DFT results

When the (110) surface of rock-salt LuS (Fm-3m) (11.3 Å film) is calculated with GGA-PBEsol (remark: doubtful), the density of states within about 0.2 eV of the Fermi energy is 0.460 states/eV per atom.
When Ga2Te2ClI (#10) is calculated with PBE+D3(BJ) (remark: doubtful), the electron band mass is 0.39 m0.
When the (110) surface of NbP (I41md) (3.5 Å film) is calculated with GGA-PBE (remark: doubtful: it includes the strain energy of another functional's geometry), the γ_surf is 2.09 J/m^2.
We ran optB88-vdW on W3Ni(1 1 1) (#221) (11.2 Å thick) and found that its vacuum work function is 5.26 eV.